Formula & Symmetry & System & Functional & Remark & Result \\
\hline
amorphous Si3N4 surface terminated with 4.3 NH2 and 4.3 NH per nm² & - & etch step (*N)2(*NH)Si(NH2) + HF(g) + H2O(g) → (*N)2SiF(NH2)···*NH2 + H2O(g) (HF adding across the Si-N back bond (to *NH), with H2O as the proton's relay), the Si atom with initial neighbours N 1.71 Å, N 1.71 Å, N 1.81 Å, N 1.85 Å, 1.16 nm² slab cell & r2SCAN+rVV10 & its edge-sharing tetrahedra may be unusually reactive; one patch of a glass that a learned potential made; one site of one small amorphous model; other bonds change too; the surface is metastable, as it has a lower form & ZPE contribution to the overall reaction energy (reactants and products both separated) 0.15 eV \\
alpha-quartz GeO2 & - & Y-for-Ge substitution (Y_{Ge}), net spin moment: 2 μB for charge +1, 1 μB for charge 0 & HSE06 & it has rearranged away from the named sites; the same atoms are lower as another defect; the spin is unsure; such energies were too low in their lab check & vertical PL energy, conduction band electron captured by the defect at q = +1 2.63 eV; vertical photoionization energy for electron emission from charge state 0 5.47 eV; Eem for hole capture at q = 0 (vertical, if radiative) 0.11 eV; E_opt (vertical), hole photoionization to the valence band from charge +1 2.95 eV \\
ZnTe & F-43m & vacancy of Zn, net spin 1 μB at charge -1 and 0 μB at charge -2 & r2SCAN & depends on the cell's size; such energies were too low in their lab check & vertical PL energy, conduction band electron captured by the defect at q = -1 1.38 eV; vertical photoionization energy for electron emission from charge state -2 1.52 eV; Eem for hole capture at q = -2 (vertical, if radiative) 0.29 eV; E_opt (vertical), hole photoionization to the valence band from charge -1 0.42 eV \\
a Si vacancy near the interface of Al2O3 on Si(001) & - & 4.6 Å into the Si from interface 1, the upper (001) face of Si against Al2O3, at a site bonded to 4 Si, Fermi level at the VBM of Si, against Si & HISS & one site in one model; a nearby site is lower; a lower state of another sort isn't counted; includes a wider rearrangement of the stack; not converged with the cell's size; not checked against measurements & formation energy for a defect charge of 0 3.80 eV; formation energy for a defect charge of -1 5.18 eV \\
HfZrO4 & Pc, no. 7 & N–Sc complex (N_{O}–Sc_{Hf}), polar orthorhombic phase, Hf and Zr in alternate (001) planes, charge +2, at a 3-fold site of O, C1 symmetry, local vibrational mode: the only one & HSE06 at r2SCAN's lattice & its lab check passed, but had no case like this & harmonic vibrational frequency 991 cm⁻¹ \\
tetragonal SrTiO3 & - & Mo-for-Ti substitution (Mo_{Ti}), net spin moment: 0 μB for charge +2, 1 μB for charge +1 & HSE06 & depends on the cell's size; may include a distortion of the host itself; such values missed their lab check & spectral width of the emission at T = 0 K (h⁺ capture, initial q = +1) 0.57 eV \\
hydroxylated α-phase Al2O3(0001) with 15.3 bridging OH per nm², after replacing 10.2 OH per nm² with Br & - & reaction OH(surface) + 1/2 Br2(g) → Br(surface) + 1/2 O2(g) + 1/2 H2(g), A = 1.37 nm² per surface cell & rev-vdW-DF2//r2SCAN+rVV10 & not checked against measurements; a rebuilt layer, which a real surface needn't reach & average ΔE of reaction over the coverage range from zero to the present coverage 2.37 eV \\
SiC & F-43m & Mg on Si's site at the C core of the 90° Shockley partial, Burgers vector 1/6⟨112⟩, line along ⟨110⟩, glide plane (111), core structure: glide set, with the double-period reconstruction, one defect per 12.3 Å of line & r2SCAN & not checked against measurements & (0/-1) transition level above the bulk valence band maximum for the defect at the dislocation core 0.91 eV; (-1/-2) transition level above the bulk valence band maximum for the defect at the dislocation core 1.40 eV; bulk defect level (+1/0) above Ev 0.21 eV; bulk defect level (0/-1) above Ev 0.53 eV; bulk defect level (-1/-2) above Ev 1.00 eV \\
TiSi2 & Cmcm, no. 63 & C49 phase (a < c < b setting), shear on the (010) plane in the [001] direction, remaining stress components relaxed to zero & r2SCAN & - & strain energy at 1.4% shear strain 1.1 meV per atom; strain energy at 3.5% shear strain 7.0 meV per atom; strain energy at 7% shear strain 27.6 meV per atom; strain energy at 10.5% shear strain 60.5 meV per atom; strain energy at 14% shear strain 103.5 meV per atom; strain energy at 17.5% shear strain 152.1 meV per atom \\
Al on Si's site with added H near the interface of nitrided SiO2 on the polar faces of 4H-SiC & - & 5.8 Å from interface 1 into the 4H-SiC, Si-face (0001) 4H-SiC in contact with nitrided SiO2 & r2SCAN & one site in one model; the same calculation in HSE06 missed its lab check & Et − Ev (0/-2), 4H-SiC 2.23 eV \\
α-quartz SiO2 & - & Sn–Cu complex (Sn_{Si}–Cu_{i}), charge +2, spin 1/2, about C1 symmetry, nucleus: O with 2 Si at 1.65 to 1.67 Å and 1 Cu at 2.22 Å, 2.22 Å from the atom with the most spin & HSE06 & - & ¹⁷O principal hyperfine coupling constant (smallest in magnitude) -14.3 MHz; principal component of A(¹⁷O) with the second-largest magnitude -14.3 MHz; ¹⁷O A-tensor eigenvalue of largest magnitude -34.1 MHz; core spin-polarisation contribution to A_iso(¹⁷O) 4.67 MHz \\
WO2Cl2* → WO2Cl* + Cl* on Si-terminated tetragonal WSi2(112) with 14.5 preadsorbed Si atoms/nm² & - & lateral cell area: 1.24 nm² & RPBE//rev-vdW-DF2 & the surface itself rearranges; the search may have missed a lower arrangement of the layer & Ea from the adsorbed reactant 0.76 eV \\
InAl3P4 & P-43m & Ti on Al's site, an ordered alloy, with the pure elements as reservoirs & rev-vdW-DF2 with HSE06 band edges & not checked against measurements & formation energy for EF in the middle of the band gap 0.91 eV; most stable charge state with the Fermi level at midgap 1 e \\
gas-phase protolysis TiCpCl3 + HCl → TiCl4 + CpH & - & - & transition-state theory with Eckart tunneling on ωB97M-V//ωB97X-D3(BJ) & this method missed its lab check on rates & log10 of the per-collision reaction probability at 100 °C in the high-pressure limit -26.5; log10 of the per-collision reaction probability at 200 °C in the high-pressure limit -22.0; log10 of the per-collision reaction probability at 300 °C in the high-pressure limit -18.9; log10 of the per-collision reaction probability at 400 °C in the high-pressure limit -16.8 \\
Ni2Si & Pnma, no. 62 & Bi in solid solution, chemical-potential range limited by precipitation of the pure elements or by vacancies forming spontaneously, without other compounds as competing phases & r2SCAN & this method missed its lab check; this route is in doubt & equilibrium activation energy for diffusion by the Ni vacancy mechanism, relative to its most stable site (Ni-rich limit) 5.44 eV; activation energy for Ni-vacancy-mediated diffusion at equilibrium under Si-rich conditions, referenced to the most stable site 2.28 eV \\
cubic Sc2O3 & - & Mg-for-Sc substitution (Mg_{Sc}), at the Sc site with 6 O neighbors (average distance 2.12 Å), spin moment 1 μB in the 0 charge state and 0 μB in the -1 charge state, with the -1 charge state in a metastable structure & HSE06 & the same atoms are lower as another defect & transition level ε(0/-) measured from the VBM 0.79 eV; transition level ε(0/-) measured down from the CBM 4.92 eV \\